Simulation summary

Compound & Symmetry & Method & Lowest optical phonon at Γ (negative if imaginary) by r2SCAN+U [cm⁻¹] & Highest phonon at Γ without the LO shift by r2SCAN+U [cm⁻¹] & Lowest phonon among the waves that double the cell (negative if imaginary) by r2SCAN+U [cm⁻¹] & Most imaginary phonon (negative, or 0 if there is none) by r2SCAN+U [cm⁻¹] & Top of the phonon spectrum by r2SCAN+U [cm⁻¹] \\
\hline
V2O3 & Pbcn & r2SCAN+U, harmonic & -292 & 654 & -184 & -292 & 661 \\